Simulation summary

We ran HSE06 on As on C's site next to Be on C's site in C (Fd-3m) (charge 0, spin 1/2, about C3v symmetry, nucleus: C with 4 C at 1.53 to 1.54 Å, 4.91 Å from the atom with the most spin, mean of 3 alike) and found that its isotropic ¹³C hyperfine coupling a is 13.9 MHz, its axial ¹³C hyperfine coupling b (A∥ = a + 2b) is 2.19 MHz, its net spin on the atom (in its Voronoi cell) is 0.016 electrons, its net s spin on the atom (in its PAW sphere) is 0.002 electrons and its net p spin on the atom (in its PAW sphere) is 0.010 electrons.

We ran HSE06 on the Sc_Si–O_i complex in 4H-carborundum (4H polytype, charge 0, spin 1/2, on the quasi-cubic site of Si, about Cs symmetry, nucleus: C with 4 Si at 1.88 to 1.89 Å, 2.87 Å from the atom with the most spin, mean of 2 alike) and found that its isotropic ¹³C hyperfine coupling a is 20.9 MHz, its axial ¹³C hyperfine coupling b (A∥ = a + 2b) is 4.63 MHz, its net spin on the atom (in its Voronoi cell) is 0.042 electrons, its net s spin on the atom (in its PAW sphere) is 0.004 electrons and its net p spin on the atom (in its PAW sphere) is 0.024 electrons.